β-MgMoO<sub>4</sub>, phosphorus on the magnesium site (P<sub>Mg</sub>) (site 1 of 2), 25% P doping by DFT-LDA → net spin magnetization integrated over the cell 1 Bohr magnetons
La<sub>2</sub>Au<sub>3</sub>AgSi<sub>4</sub> in No. 115, indium on the gold site (In<sub>Au</sub>) (5-fold site), 1/12 substitution by PET-MAD-S 1.6 (machine-learned potential) → substitution energy E<sub>sub</sub> 1.39 eV
TiNi<sub>2</sub>Te<sub>3</sub> in No. 11, neutral missing tellurium atom (v<sub>Te</sub>) (next to 3 Ni and 1 Ti), 24-atom simulation cell, with respect to the elemental phases by DFT-LDA (remark: doubtful: it includes the strain energy of another functional's geometry) → E<sub>f</sub> 3.01 eV
CaAl<sub>2</sub>Te<sub>4</sub>, (100) surface slab, thickness: approx. 12 Å, indexing: ordered cell, substitution: Se for outermost Te by HSE12 → electron affinity (EA) 3.41 eV
Li<sub>2</sub>AlGaTe<sub>4</sub> in No. 82 by r²SCAN+D3(BJ) (remark: doubtful: it includes the strain energy of another functional's geometry) → formation enthalpy -0.78 eV per atom
(001) Ba<sub>2</sub>CuP<sub>2</sub>O<sub>8</sub> surface in No. 12, 19.8 Å thick by GGA-PBEsol (remark: not the ground state) → net magnetic moment μ 0.08 Bohr magnetons per atom
AgBSe<sub>2</sub> in No. 2, two-dimensional (2D) nanosheet, layer count 2 by N12-SX → electron affinity (EA) 3.68 eV
(110) SrV<sub>2</sub>O<sub>6</sub> surface in No. 12, 10.0 Å thick by SCAN+rVV10 (remark: doubtful: the cells may differ in a second way, such as a distortion that only some of them made, so their differences needn't come from the stated change) → electron affinity (EA) 3.82 eV